Ta3Al5 [Fmm2]
functional: DFT (PBEsol)
incompressibility: 137 GPa

MnP-type WP [Pnma]
functional: r²SCAN-L
calculated bandgap: 0.00 eV
experiment: band gap 0 eV (B31, a metal, no gap)